Q: What does PBEsol+DMFT at 600 K with a fixed double counting, paramagnetic give for the iron oxide Fe₉O₁₀ (space group #2) (double counting: fixed, bands: pbesol, kelvin: 600)?
A: The calculated paramagnetic-phase band gap from dynamical mean-field theory is 0.0 eV, the largest long-lived local moment along one axis in paramagnetic DMFT is 4.12 Bohr magnetons and the largest unscreened (instantaneous) local moment along one axis within DMFT is 4.17 Bohr magnetons.

Task: estimate the PBEsol+DMFT at 600 K with a fixed double counting, paramagnetic result for MnAl5 (space group P-62m).
Answer: calculated paramagnetic-phase band gap from dynamical mean-field theory 0.0 eV, DMFT quasiparticle mass enhancement m*/m_b 1.47, Sommerfeld coefficient γ per formula unit from DMFT 9.0 mJ/(mol K²), DMFT local moment μ_loc (instantaneous) 2.136 Bohr magnetons and long-time μ_loc (DMFT) 0.57 Bohr magnetons

Task: estimate the PBEsol+DMFT at 600 K with a fixed double counting, paramagnetic result for MnNiAl₂ intermetallic (space group #139) (double counting: fixed, bands: pbesol, kelvin: 600).
Answer: calculated paramagnetic-phase band gap from dynamical mean-field theory 0.0 eV, long-time μ_loc (DMFT) 2.07 Bohr magnetons and largest unscreened (instantaneous) local moment along one axis within DMFT 2.60 Bohr magnetons

Q: What does PBEsol+DMFT at 600 K with a fixed double counting, paramagnetic give for ZrFe5Si3 (space group P63/m) (double counting: fixed, bands: pbesol, kelvin: 600)?
A: The calculated paramagnetic-phase band gap from dynamical mean-field theory is 0.0 eV, the largest long-lived local moment along one axis in paramagnetic DMFT is 1.83 Bohr magnetons and the largest unscreened (instantaneous) local moment along one axis within DMFT is 2.34 Bohr magnetons.

Q: What does r²SCAN+DMFT at 600 K with a fixed double counting, paramagnetic give for Tm₂Ni₂Cd₃ intermetallic (space group #65) (remark: 4f levels left out; 4f moments left out)?
A: The calculated paramagnetic-phase band gap from dynamical mean-field theory is 0.0 eV, the DMFT quasiparticle mass enhancement m*/m_b is 1.07, the Sommerfeld coefficient γ per formula unit from DMFT is 7.4 mJ/(mol K²), the largest unscreened (instantaneous) local moment along one axis within DMFT is 0.96 Bohr magnetons and the largest long-lived local moment along one axis in paramagnetic DMFT is 0.02 Bohr magnetons.

Q: What does r²SCAN+DMFT at 600 K with a fixed double counting, paramagnetic give for C₂GaTi₃ MAX phase (double counting: fixed, bands: r2scan, kelvin: 600)?
A: The calculated paramagnetic-phase band gap from dynamical mean-field theory is 0.0 eV, the DMFT quasiparticle mass enhancement m*/m_b is 1.10, the Sommerfeld coefficient γ per formula unit from DMFT is 4.4 mJ/(mol K²), the largest long-lived local moment along one axis in paramagnetic DMFT is 0.03 Bohr magnetons and the largest unscreened (instantaneous) local moment along one axis within DMFT is 1.51 Bohr magnetons.

Q: What does r²SCAN+DMFT at 600 K with a fixed double counting, paramagnetic give for MnIn₃ intermetallic (space group #136) (double counting: fixed, kelvin: 600)?
A: The calculated paramagnetic-phase band gap from dynamical mean-field theory is 0.0 eV.

Task: estimate the PBEsol+DMFT at 600 K with a fixed double counting, paramagnetic result for the iron aluminum germanide Fe₆AlGe (space group #166) (double counting: fixed, bands: pbesol, kelvin: 600).
Answer: calculated paramagnetic-phase band gap from dynamical mean-field theory 0.0 eV, largest long-lived local moment along one axis in paramagnetic DMFT 2.35 Bohr magnetons and largest unscreened (instantaneous) local moment along one axis within DMFT 2.62 Bohr magnetons